DFT results

## anatase (TiO2), ion: H, by: interstitial, directions: 3
r2SCAN (on a learned potential's structures, which DFT didn't relax again where its forces were small, with any size correction from that potential's own relaxations) results
migration barrier for interstitial H in all three directions: 1.09 eV

## Sm2O3 (space group Ia-3), ion: H, by: interstitial, directions: 3
r2SCAN (on a learned potential's structures, which DFT didn't relax again where its forces were small, with any size correction from that potential's own relaxations) results
migration barrier for interstitial H in all three directions: 0.91 eV

## CaFeO4 (space group I41/a, No. 88), ion: H, by: interstitial, directions: 3
r2SCAN+U (on a learned potential's structures, which DFT didn't relax again where its forces were small, with any size correction from that potential's own relaxations) results
migration barrier for interstitial H in all three directions: 0.6 eV

## Ge2MoO6 (space group C2/c, No. 15)
r2SCAN+U (on a learned potential's structures, which DFT didn't relax again where its forces were small, with any size correction from that potential's own relaxations) results
remark: here with no correction for the supercell's size
migration barrier for interstitial H in all three directions: 0.74 eV

## Ac4Al3CrO12 (space group Im-3m), ion: H, by: interstitial, directions: 3
r2SCAN (on a learned potential's structures, which DFT didn't relax again where its forces were small, with any size correction from that potential's own relaxations) results
migration barrier for interstitial H in all three directions: 0.24 eV

## Ge3Ta4O16 (space group I-43m, No. 217), ion: H, by: interstitial, directions: 3
r2SCAN (on a learned potential's structures, which DFT didn't relax again where its forces were small, with any size correction from that potential's own relaxations) results
migration barrier for interstitial H in all three directions: 0.51 eV